interstitial H near the interface of amorphous SiO2 on monolayer MoS2, 0.4 Å into the monolayer MoS2 from interface 1, bonded to 1 O at charge +1, bonded to 1 S at charge -1 / HISS (remark: one site in one model; a metastable level in HSE06; the same calculation in HSE06 missed its lab check) / transition level above valence band of monolayer MoS2 (0/-1) 1.89 eV
near-interfacial O_i defect in the a-Al2O3/single-layer MoS2 heterostructure, 2.1 Å into the amorphous Al2O3 layer from interface #1, charge-+2 geometry bonded to 1 Al + 1 O, charge--2 geometry bonded to 2 Al + 1 H / HSE06+D3(BJ) (remark: one site in one model; the glass itself may hold the carrier; includes a wider rearrangement of the stack; not converged with the cell's size; an unsure charge correction; this method missed its lab check) / transition level above valence band of monolayer MoS2 (+2/0) 0.49 eV / transition level below conduction band of monolayer MoS2 (+2/0) 1.63 eV / transition level above valence band of amorphous Al2O3 (+2/0) 1.12 eV / transition level below conduction band of amorphous Al2O3 (+2/0) 4.31 eV